First-principles data

Compound  Space group  Case  Method  Remark  Result
BaGa₂B₂O₇  R32  -  DD-RSH-CAM  -  theoretical band gap 8.27 eV
HfIr₅Al₄  P4/mmm  -  WC  -  density of states within about 0.2 eV of the Fermi level 0.227 states/eV per atom
Cd₂Hg₃Te₅  R3m  -  Stillinger-Weber (force field)  -  bulk modulus 42 GPa
Ti₃SSe₂Te₃  P3m1  constrained to the Hf₃SSe₂Te₃ lattice  r2SCAN+rVV10  -  mean distance to the nearest neighbour 2.667 Å; mean distance from the Ti site to its first shell of neighbours 2.656 Å
Ba3NdZn4  P4/mmm  -  SevenNet-0 (machine-learned potential)  -  shear modulus (Hill average) 10.61 GPa; Young's modulus (Hill average) 27.72 GPa; elastic constant C11 36.41 GPa; elastic constant C12 18.27 GPa; elastic constant C13 17.33 GPa; elastic constant C33 36.51 GPa
Hf2Co6B  Fm-3m  +1.5% biaxial strain in the (001) plane  WC  -  density of states within about 0.2 eV of the Fermi level 0.725 states/eV per atom; spin polarisation near the Fermi level -13.80 %; largest spin moment on one atom 0.501 μB; magnetocrystalline anisotropy (positive for an easy axis) 0.008 meV/atom; magnetocrystalline anisotropy per volume (positive for an easy axis) 0.108 MJ/m³; orbital moment of the most magnetic element 0.024 μB
TaNb2ReS8  P-6m2  -  rev-vdW-DF2  -  density of states within about 0.4 eV of the Fermi level 0.647 states/eV per atom
ZrMn₆GaSi₅  P6̄m2  -  PBEsol  -  magnetic moment 0.72 μB/atom
Hf₆SnSi  Pm3̄  -  LDA  -  theoretical band gap 0.00 eV
V5MnSi2  P-4m2  +1.5% uniaxial strain along [001]  PET-MAD-S 1.6 (machine-learned potential)  -  volume 12.5 Å³/atom
Ti₄Ru₂CoCu  Amm2  -  PBEsol  -  density of states within about 0.2 eV of the Fermi level 0.733 states/eV per atom
InYPo₂  R3̄m  -  PBEsol  without LO-TO splitting  highest zone-center phonon 165 cm-1